Compound & Space group & Theory & Remark & Enthalpy of mixing ΔH$_{mix}$ from the P$\bar{4}$21m end members Ba$_2$MgSi$_2$O$_7$ and Sr$_2$MgSi$_2$O$_7$ [meV per atom] \\
\hline
BaSrMgSi$_2$O$_7$ & P2$_1$ & DFT-r2SCAN & - & 1.404 \\
Ba$_3$SrMg$_2$Si$_4$O$_{14}$ & Cm & vdW-DF-C09 & doubtful: it includes the strain energy of another functional's geometry & 0.559 \\